formula	symmetry	system	theory	remark	substitution energy [eV]
YRhSb	F-43m, No. 216	Lu substituting for Y (Lu_Y), 1 out of 8	PET-MAD-S 1.6 (machine-learned potential)	-	0.04
CaAu2In	Fm-3m	Ga substituting for Au, 1 in 16	r2SCAN+SOC	doubtful	0.67